DFT results

formula, case, method, remark, result
the aqueous reaction H2O + Si(OH)3(OHf(OH)3) → Si(OH)4 + Hf(OH)4, "undissociated molecules at 1 mol/L in pure water, no explicit solvent", ωB97M-V/SMD//B3LYP-D4, checked against only a few measurements, Gibbs energy of reaction at 25 °C 15.2 kJ/mol; electronic energy of reaction 33.4 kJ/mol
aqueous reaction HF + [SiH(OH)(BH3)(SiH3)]⁻ → [SiF(OH)(BH3)(SiH3)]⁻ + H2, "un-ionized molecules at 1 M in pure water, without explicit solvation", ωB97M-V/C-PCM//B3LYP-D4, "ωB97M-V favors borates' fluorination far too much, to judge by measurements; continuum solvation is poor at so high a charge", Gibbs energy of reaction at 25 °C -126.5 kJ/mol
HF + Si(OH)(GeH3)2(SiH3) reaction yielding SiF(OH)(GeH3)2 + SiH4 in water, "un-ionized molecules at 1 M in pure water, without explicit solvation", ωB97M-V/C-PCM//B3LYP-D4, checked against only a few measurements, Gibbs energy of reaction at 25 °C -136.0 kJ/mol
H2O2 + Ge(OH)4 reaction yielding H2O + Ge(OH)3(OOH) in water, "un-ionized molecules at 1 M in pure water, without explicit solvation", ωB97M-V/C-PCM//B3LYP-D4, checked against only a few measurements, Gibbs energy of reaction at 25 °C 20.4 kJ/mol
reaction of [B(OH)4]⁻ with H2O2 in water to give [B(OH)3(OOH)]⁻ and H2O, "un-ionized molecules at 1 M in pure water, without explicit solvation", DLPNO-CCSD(T)/CBS//B3LYP-D4 plus ωB97M-V/SMD solvation, checked against only a few measurements, Gibbs energy of reaction at 25 °C -14.7 kJ/mol
the aqueous reaction H3PO4 + Si(OH)3(OSi(OH)2(NHSiH3)) → SiH3(NH2) + Si(OH)2(OSi(OH)3)(OP(O)(OH)2), "undissociated molecules at 1 mol/L in pure water, no explicit solvent", DLPNO-CCSD(T)/CBS//B3LYP-D4 plus ωB97M-V/SMD solvation, checked against only a few measurements, Gibbs energy of reaction at 25 °C -38.4 kJ/mol
H2O + SiCl(OSiH3)3 reaction yielding HCl + Si(OH)(OSiH3)3 in water, "un-ionized molecules at 1 M in pure water, without explicit solvation", r2SCAN-D4/SMD//B3LYP-D4, checked against only a few measurements, Gibbs energy of reaction at 25 °C -9.9 kJ/mol
Si(CH3)(OSiH3)3 + H2O2 reaction yielding Si(CH3)(OOH)(OSiH3)2 + SiH3(OH) in water, "un-ionized molecules at 1 M in pure water, without explicit solvation", ωB97M-V/SMD//B3LYP-D4, checked against only a few measurements, Gibbs energy of reaction at 25 °C 27.1 kJ/mol; electronic energy of reaction 27.6 kJ/mol